DFT results

At the r2SCAN+rVV10 level, an N atom (bonded to 3 Si) of intact adsorbed trisilylamine on F-terminated m-HfO2(-111) (18.3 F nm⁻²) (adsorbed at a surface density of 0.76 × 10¹⁴ per cm²) (remark: the surface is metastable, as it has a lower form; a bond of the surface opens) shows a shortest N–Si bond of 1.70 Å, a longest N-Si bond distance of 1.75 Å and a height z (z = 0 at the top heavy atom of the adsorbate-free surface) of 2.1 Å.

According to HSE06, Ga on Si's site next to Ge on Si's site in α-quartz SiO2 (space group P3221) (charge +1, spin 1, about C1 symmetry) has a total spin-up minus spin-down population of the Ga atoms of -0.01 electrons, a total spin-up minus spin-down population of the Ge atoms of -0.01 electrons, a total spin-up minus spin-down population of the O atoms of 2.04 electrons and a total spin-up minus spin-down population of the Si atoms of -0.02 electrons.